Simulation summary

Task: estimate the hybrid DFT (HSE06) result for a Cd-on-Al substitution (Cd(Al)) in alpha-aluminium oxide (M_tot = 1 μ_B at q = 0, M_tot = 0 μ_B at q = -1) (remark: such values missed their lab check).
Answer: Franck–Condon relaxation energy in charge state 0 after a vertical transition from charge state -1 0.82 eV, Huang–Rhys factor for lattice relaxation after the charge-state change -1 → 0, evaluated in charge state 0 16, energy of the effective phonon mode at charge 0, 1D configuration coordinate for the 0/-1 transition 35 meV, Franck–Condon relaxation energy in charge state -1 after a vertical transition from charge state 0 0.92 eV, Huang–Rhys factor for lattice relaxation after the charge-state change 0 → -1, evaluated in charge state -1 18 and energy of the effective phonon mode at charge -1, 1D configuration coordinate for the 0/-1 transition 36 meV

Q: What does r2SCAN+rVV10 give for the etch step Cl2(g) → Cl (on a further Si) + Cl (on its neighbour Si), with the surface's Si-Si and Si-Si and Si-H parted (the first reaction of Cl2 near the Si-Si back bond of (*Si)3SiH) on Si(111), with one H on each top Si atom (1.15 nm² cell)?
A: The Cl···Cl separation in the transition state, a bond that is broken is 2.45 Å and the lower bound on the magnitude of the transition-state imaginary frequency is 345 cm^-1.

Q: What does DFT (r2SCAN) give for a Pd-on-Hf substitution (Pd(Hf)) in monoclinic hafnium dioxide (P2₁/c, monoclinic) (q = 0)?
A: The Q_Hf (Bader, single atom at r = 3.8 Å from the defect centre) is 2.65 e.

Q: What does DFT (r2SCAN) give for Mo impurity at the Σ5 (210)[001] symmetric tilt grain boundary in face-centered cubic Rh (Rh substitutional site, 2.8 Å off the boundary plane, 1 solute/0.81 nm²) (remark: this method missed its lab check)?
A: The impurity segregation energy with respect to the substitutional position in bulk Rh (negative = attractive) is -0.05 eV.

Task: estimate the ωB97M(2)//PBE0-D3(BJ) result for the gas-phase reaction Zr(CH3O)(MeCp)2(CH3) → Zr(CH3O)(MeCp)2 + CH3 (remark: not checked against measurements).
Answer: molar enthalpy of reaction at 298 K 252.5 kJ/mol

Q: What does transition-state theory on HSE06-D3(BJ)//r2SCAN+rVV10 give for tricarbonyl(trimethylenemethane)ruthenium adsorbed on a full inhibitor layer of CF3COOH (bound by CF3COOH + OH* → C2O2F3* + H2O; 3.4 per nm²), less one molecule per cell, on amorphous SiO₂ with 4.1 OH/nm² (slab cell with a surface area of 1.45 nm²) (remark: not checked against measurements; one patch of a glass that a learned potential made; the slab has a lower form; with estimated vibrations)?
A: The Arrhenius Ea for molecular desorption at 250 °C is 0.48 eV, the log10 of the rate coefficient for molecular desorption in s⁻¹ at 150 °C is 11.8 and the log10 of the rate coefficient for molecular desorption in s⁻¹ at 250 °C is 12.9.

Q: What does ωB97X-D3(BJ) give for gaseous ZrCl3(acac) (name: (acetylacetonato)trichlorozirconium)?
A: The shortest center-to-ligand Zr-Cl distance is 2.342 Å, the longest Zr–Cl distance from the central atom to a ligand is 2.363 Å, the shortest center-to-ligand Zr-O distance is 2.058 Å, the longest Zr–O distance from the central atom to a ligand is 2.137 Å, the smallest chlorine–zirconium–chlorine angle is 99 degrees and the maximum Cl–Zr–Cl valence angle is 116 degrees.

Q: What does HSE06 on r2SCAN+rVV10 geometries give for monoclinic Hf₀.₅Zr₀.₅O₂ of space group P21/c doped with Ga at a 3.12% cation-site fraction and F at a 1.56% anion-site fraction (fully relaxed Zr₁₆Hf₁₅GaO₆₃F supercell, one special quasi-random structure) (remark: not checked against measurements)?
A: The highest occupied state relative to that of the ferroelectric Pca2_1 phase (anion alignment) is 0.05 eV and the conduction band minimum relative to that of the polar Pca21 phase (aligned at the anions) is -0.28 eV.

Task: estimate the hybrid DFT (HSE06) result for hydrogen interstitial (H_i) in a-In-Ga-Zn-O with In:Ga:Zn = 5:1:6 (S6 (162-atom structural model)) (remark: a learned potential made the glass; the activation energy is too high, to judge by measurements).
Answer: long-range migration barrier from the lowest-energy site, charge state +1 1.22 eV

Task: estimate the DFT (r2SCAN) result for a Ga atom (neighbours O at 1.92, 1.97, 2.00, 2.02 and 2.06 Å; H at 1.72 Å; nearest metal Ga at 2.96 Å; 1.72 Å from the defect) at interstitial H (charge -1; as H on metal; nearest metals Ga at 1.7 Å, Zn at 1.8 Å, Ga at 2.5 Å, In at 2.9 Å and In at 3.2 Å) in a-InGaZnO₄ obtained at a quenching rate of 3 K ps⁻¹ (remark: not checked against measurements; a learned potential made the glass; usually not the lowest form at this charge; without the cell's charged background, about 0.2 eV higher per unit of positive charge; with the core hole its sign may differ).
Answer: Ga 1s XPS binding energy shift (initial-state approximation) referenced to the mean of all Ga sites in the defect-free film -0.19 eV and Ga 1s binding energy shift without final-state effects, relative to the same atom in the absence of the defect -0.20 eV

Task: estimate the r2SCAN+rVV10 result for wurtzite Al₀.₇₅Sc₀.₂₅N:Ca (6.25% of cation sites) with compensating N vacancies (2.08% of N sites) (fully relaxed Al₃₃Sc₁₂Ca₃N₄₇ supercell, one special quasi-random structure) (remark: this method missed its lab check).
Answer: εxx^∞ (x ⊥ c) 4.93 and extraordinary component of the high-frequency dielectric tensor, E ∥ c 5.16

Q: What does r2SCAN+rVV10 on rescaled rev-vdW-DF2 geometries give for migration of the C atom deeper into Pd at its (111) surface (1.7 × 10¹⁴ C atoms/cm², from the preferred adsorption site to the preferred site up to 2.15 Å below the surface)?
A: The overall activation energy (no ZPE) is 0.27 eV.

Task: estimate the hybrid DFT (HSE06) result for a vacancy on the B sublattice (V(B)) in c-boron nitride (charge 0, spin 3/2, about Td symmetry, nucleus: B with 4 N at 1.52 to 1.58 Å, 1.52 Å from the atom with the most spin, mean of 12 alike) (remark: the sign means little, as η is near 1).
Answer: CQ(¹¹B) -0.31 MHz and nuclear quadrupole coupling asymmetry η 0.95

Task: estimate the LAK + a Boltzmann-Landauer line model result for a polycrystalline fcc Al metallization line with a 1 nm insulating liner (trench twice as deep as wide, 295 K, diffuse walls, grain length a third of the conductor's width) (remark: not checked against measurements; some of the line model's inputs missed their lab checks).
Answer: resistance per length, 12 nm wide trench 780 Ω/μm

Q: What does ωB97M-V//ωB97X-D3(BJ) give for the dissociation of gaseous V(OH) into V and OH (remark: not checked against measurements; a ground state's spin is unsure)?
A: The bond dissociation energy D_0 is 4.30 eV.

Q: What does HSE06 on r2SCAN geometries give for an In atom (bonded to 6 O; 2.81 Å from the defect) at interstitial H (charge -1; as a hydroxyl; nearest metals Zn at 2.3 Å, Zn at 2.5 Å, Zn at 2.7 Å, In at 2.7 Å and In at 2.8 Å) in amorphous multicomponent oxide with In, Ga and Zn cations in a mole ratio of 4:2:3 (remark: such values missed their lab check, which had only other elements; a learned potential made the glass; it may ionize in a larger cell; metals trap two of the electrons, and in HSE06 such forms are almost never as stable as charge +1)?
A: The ¹¹⁵In quadrupolar coupling constant C_Q is 200 MHz.

Task: estimate the HSE06 (partly with r2SCAN force constants) + T-matrix and Boltzmann transport result for a substitutional Pd atom (Pd(C)) in diamond (carbon) (defect charge +1, spin moment 1 μB, phonon-electron scattering not included) (remark: the same calculation in r2SCAN missed its lab check on dopants that give free carriers; leaves out scattering by the defect's spin or reorientation; rough, as it's largely extrapolated to long waves; rough, as its spin state depends on the k-points).
Answer: lattice part of the thermal conductivity at 300 K with 1 × 10²¹ defects per cm³ 95.5 W/(m K)

Q: What does B2GP-PLYP-D3(BJ)//ωB97X-D3(BJ) give for the gas-phase dissociative electron attachment e⁻ + GeH(vinyl) → GeH + C2H3⁻ (remark: not checked against measurements)?
A: The thermochemical onset at 0 K is 2.59 eV.

Q: What does HSE06 (partly with r2SCAN force constants) + T-matrix and Boltzmann transport give for V_P in gallium(III) phosphide (charge state +3, free-carrier scattering neglected, defect concentration 1 × 10²⁰ cm⁻³, T = 300 K, RTA) (remark: the same calculation in r2SCAN missed its lab check on dopants that give free carriers; the defect's scattering is probably a little low; a lower structure may have been missed; this charge state may not be the stable one)?
A: The phonon frequency at 50% cumulative lattice thermal conductivity is 1.2 THz and the phonon mean free path at 50% cumulative thermal conductivity is 410 nm.

Task: estimate the RPBE result for a single Al vacancy at the mixed Al/Ru-terminated RuAl(110) surface (CsCl type) (non-reconstructed surface) (remark: the same calculation in r2SCAN missed its lab check on pure metals' adatoms; its lowest form is Ru vacancy plus Ru on Al's site; uses lower magnetic states in which it wasn't relaxed).
Answer: diffusion barrier Em along [001] 1.39 eV, activation energy Q for [001] diffusion, formation plus migration, at exact stoichiometry and 300 °C 2.82 eV, energy of the saddle point for diffusion in the [001] direction with respect to the unreconstructed defect 0.78 eV, Em (⊥ [001]) 1.39 eV, diffusion activation energy Q = E_f + Em across [001], stoichiometric crystal at 300 °C 2.83 eV and energy of the saddle point for diffusion perpendicular to [001] with respect to the unreconstructed defect 0.78 eV

Task: estimate the rev-vdW-DF2 result for the reaction CH3C(CH3)NH* → CH3C(CH3)N* + H* on N-terminated ε-TaN(10-11) (remark: this method missed its lab check).
Answer: intrinsic activation energy of the surface step, from the adsorbed reactant 1.47 eV and ETS relative to the gas-phase reactant -1.52 eV

Q: What does TASK on r2SCAN+rVV10 geometries give for 2H-WS2 (P63/mmc) with As on 1% of the S sites (3.7×10²⁰ cm⁻³) (bulk layered crystal, periodic array of neutral dopants, at the undoped r2SCAN+rVV10 lattice, no spin-orbit coupling) (remark: not checked against measurements)?
A: The energy of the conduction valley at 0.25 of the way from K to H relative to the band edge (undoped host) is 0.022 eV and the change on doping in the energy of the conduction valley at 0.25 of the way from K to H relative to the band edge is 0.009 eV.

Task: estimate the LAK result for LaAuAl (Pnma) (r2SCAN structure, axes b < c < a).
Answer: Fermi velocity averaged over the Fermi surface 3.59 ×10⁵ m/s

Q: What does r2SCAN+rVV10 give for a Si-centred dangling bond with mixed Si₂Ge back-bonding in HfO₂/SiO₂/Si₀.₅Ge₀.₅(001) strained to Si (0.5 Å into the Si0.5Ge0.5 from interface 1, the upper (001) face of Si0.5Ge0.5 against SiO2, total charge 0, reaction: Si• + H2 → Si-H + H) (remark: one path at one site in one model; the bonds that change differ from those named; the released atom ends up bonded, not free; the same calculation in HSE06 missed its lab check)?
A: The activation barrier in the forward direction is 1.45 eV, the reverse activation energy is 1.24 eV and the energy of reaction (final minus initial state) is 0.21 eV.